* product complex of the gas-phase ligand exchange Cu(hfac)(cod) + AlH3 → CuH(cod) + AlH2(hfac), singlet; cod: 1,5-cyclooctadiene, hfac: hexafluoroacetylacetonate: ωB97X-D3(BJ) Cu–O distance (bond broken in the reaction) 3.35 Å, bond order (Mayer) of the Cu–O bond broken on going from reactants to products 0.00, Al–H distance (bond broken in the reaction) 1.81 Å, bond order (Mayer) of the Al–H bond broken on going from reactants to products 0.49, Cu-H internuclear distance for the bond formed in going from reactants to products 1.64 Å, MBO(Cu–H) for the bond formed during the reaction 0.41